Simulation summary

When the sublimation Al3(C6H18PSi2)3H6(s) → Al3(C6H18PSi2)3H6(g) (C6H18PSi2 has SMILES C[Si](C)(C)[P-][Si](C)(C)C) (molecular crystal, space group P63) is calculated with rev-vdW-DF2 (remark: this method missed its lab check on differences between like compounds; probably too high, as the crystal has no thermal expansion or disorder), the entropy change from crystal to vapour at 298 K and a pressure of 1 bar is 266 J/(mol K).